Calculated properties

Q: What does rev-vdW-DF2 give for Ti4AlSn (space group C2/m)?
A: The near-Fermi-level density of states (DOS, window half-width ≈ 0.2 eV) is 0.807 states/eV per atom.

Task: estimate the r2SCAN result for SrPbCdO2Br2 (space group Cm).
Answer: formation enthalpy -1.84 eV per atom